At the transition-state theory on rev-vdW-DF2//r2SCAN+rVV10 level, the reaction MoCl5 → MoCl4* + Cl* at a full inhibitor layer of thiophene (bound by thiophene → C4H4S*; 2.7 per nm²), less one molecule per cell, on bare W(110) surface (1.48 nm² surface unit cell, gas-phase pressure of 10 Pa) (remark: not checked against measurements; with estimated vibrations) shows a log10 of the first-order rate constant for reaction of the adsorbed species, in s⁻¹, at 400 °C of 12.8.

According to transition-state theory on HSE06-D3(BJ)//r2SCAN+rVV10, the reaction aniline → NHPh* + H* (by N-H scission, opening one of the surface's Si-N bonds) on β-Si3N4(0001) with 6.0 × 10¹⁴ cm⁻² OH and 6.0 × 10¹⁴ cm⁻² NH (1.50 nm² surface unit cell, gas-phase pressure of 10 Pa) (remark: r2SCAN+rVV10 missed its lab check on sticking probabilities; the slab has a lower form; with estimated vibrations) has a log10 of the first-order rate constant for reaction of the adsorbed species, in s⁻¹, at 250 °C of -14.7.

At the transition-state theory on rev-vdW-DF2//r2SCAN+rVV10 level, the reaction [C2H3O2]* + WF6 → F* + [C2H3O2]WF5* at a full inhibitor layer of acetic acid (bound by AcOH + OH* → C2H3O2* + H2O; 5.4 per nm²), less one molecule per cell, on amorphous Al2O3 with 7.2 OH per 100 Å² of surface (1.11 nm² surface unit cell, gas-phase pressure of 10 Pa) (remark: not checked against measurements; one patch of a glass that a learned potential made; the reference layer relaxed to a lower form; the slab has a lower form; with estimated vibrations) shows a log10 of the first-order rate constant for reaction of the adsorbed species, in s⁻¹, at 400 °C of 5.5.

According to transition-state theory on rev-vdW-DF2//r2SCAN+rVV10, the reaction iPrOH → OiPr* + H* (by O-H scission; iPrOH = isopropanol) on amorphous HfO2 with 6.7 OH per 100 Å² of surface (1.19 nm² surface unit cell, gas-phase pressure of 10 Pa) (remark: this method missed its lab check on sticking probabilities; one patch of a glass that a learned potential made; with estimated vibrations) has a log10 of the first-order rate constant for reaction of the adsorbed species, in s⁻¹, at 250 °C of 9.1.